Computed values

N12 predicts that P replacing S (P_S) (site 4 of 4) in weissbergite (TlSbS2) (1/16 substitution) (remark: doubtful: it includes the strain energy of another functional's geometry) has a substitutional energy of 2.01 eV.

AM05 predicts that O replacing N (O_N) (site 1 of 3) in ZrNb2N3 in P-6m2, #187 (1/24 substitution) (remark: doubtful: it includes the strain energy of another functional's geometry) has a substitutional energy of -0.83 eV.

HSE06 predicts that Ga substituting for Si in Ge5Si in P31m (1 in 6) (remark: doubtful: it includes the strain energy of another functional's geometry) has a substitutional energy of 0.27 eV.

r²SCAN gives P substituting for Te (site 1 of 2) in Y8GeAs3Te4 in R-3m (1 in 8) a substitutional energy of -0.06 eV.

OFR2 gives P substituting for Te in V3Te2 in I4/mmm (1 in 10) (remark: doubtful: it includes the strain energy of another functional's geometry) a substitutional energy of -0.45 eV.

LDA gives Sn replacing Ti (Sn_Ti) in Ti2Ag in I4/mmm, #139 (1/18 substitution) (remark: doubtful: it includes the strain energy of another functional's geometry) a substitutional energy of -0.34 eV.

PBEsol gives Cl replacing O (Cl_O) in Zr3O in P6322, #182 (1/6 substitution) a substitutional energy of 4.17 eV.

HSE06 gives Ni replacing Hf (Ni_Hf) in NaCl-type HfC (1/16 substitution) a substitutional energy of 6.22 eV.

PBEsol gives Na substituting for Pt in CoPt3 in Pm-3m (1 in 24) a substitutional energy of 1.14 eV.

MACE-MPA-0 (machine-learned potential) predicts that V substituting for Nb (next to 2 Cu and 12 Nb) in Nb3Cu2 in I4/mmm (1 in 15) has a substitutional energy of 0.24 eV.

SevenNet-0 (machine-learned potential) gives Ni replacing Ru (Ni_Ru) (site 1 of 2) in TiTaRu2 in Cmmm, #65 (1/12 substitution) a substitutional energy of 0.91 eV.

HSE06 predicts that Ir replacing Rh (Ir_Rh) in LaRhNiAl2 in Cmme, #67 (1/6 substitution) has a substitutional energy of 0.18 eV.

LDA predicts that Ir substituting for Ge in GeAs2Te4 in R-3m (1 in 4) (remark: doubtful: it includes the strain energy of another functional's geometry) has a substitutional energy of 0.97 eV.

r2SCAN+rVV10 predicts that Sb replacing Sn (Sb_Sn) (next to 6 Te) in ZrSnS2Te2 in P3m1, #156 (1/8 substitution) has a substitutional energy of 0.43 eV.

PBEsol gives Pb replacing Fe (Pb_Fe) (next to 4 Fe and 4 Si) in Fe3Si in Fm-3m, #225 (1/24 substitution) a substitutional energy of 5.10 eV.

r²SCAN gives B replacing Si (B_Si) in wurtzite-stannite Cu2ZnSiSe4 (1/4 substitution) a substitutional energy of 1.11 eV.

LDA gives Ti replacing Zr (Ti_Zr) (13-fold site) in Zr6RuBi2 in P31m, #157 (1/18 substitution) (remark: doubtful: it includes the strain energy of another functional's geometry) a substitutional energy of 0.60 eV.

OFR2 gives Cd substituting for In (site 1 of 2) in In2Ga2SeTe3 in P3m1 (1 in 8) (remark: doubtful: it includes the strain energy of another functional's geometry) a substitutional energy of 0.70 eV.

PET-OMat-S+D3(BJ) (machine-learned potential) gives Cu replacing Zn (Cu_Zn) (next to 1 S and 3 Se) in ordered Mg0.5Zn0.5S0.5Se0.5 in Cm, #8 (1/8 substitution) a substitutional energy of 1.54 eV.

SevenNet-0 (machine-learned potential) gives Ga replacing Zn (Ga_Zn) (site 2 of 3) in Ba2Zn4In3Sn in C222, #21 (1/12 substitution) a substitutional energy of -0.16 eV.

r2SCAN+D3(BJ) predicts that C substituting for Se in tetradymite-type Bi2Te2Se in R-3m (1 in 7) has a substitutional energy of 6.25 eV.

HSE06 predicts that Pb replacing Mo (Pb_Mo) (next to 6 Mo and 2 Ta) in TaMo8 in I4/mmm, #139 (1/24 substitution) (remark: doubtful: it includes the strain energy of another functional's geometry) has a substitutional energy of 2.61 eV.

r2SCAN+rVV10 gives Li substituting for Bi in Ba2BiTaO6 in C2/m (1 in 4) a substitutional energy of -0.35 eV.

SevenNet-0 (machine-learned potential) predicts that Zn substituting for Cu in Hf2CuAs4 in P-4m2 (1 in 4) has a substitutional energy of 0.04 eV.